Computed values

Sr2TeSeV4O16 [C2/m]
functional: r²SCAN
volume: 15 A^3/atom

GaFe2B2 [Cmmm]
functional: r²SCAN
volume: 9 A^3/atom

Ti4Co16Cu3Ni [P-43m]
functional: EAM (force field)
volume: 13 A^3/atom

Zn2Pd2Ca [I4/mmm]
functional: PET-OMat-S (machine-learned potential)
volume: 19 A^3/atom

TlK2Br3 [Immm]
functional: GGA-PBEsol
volume: 35 A^3/atom

Ga2AuLa [Cmcm]
functional: r²SCAN
volume: 21 A^3/atom

Sn2Sc7Te2 [Imm2]
functional: GGA-PBEsol
volume: 23 A^3/atom

Hf4Sb2AsP [P-3m1]
functional: PET-OMAD-S (machine-learned potential)
volume: 21 A^3/atom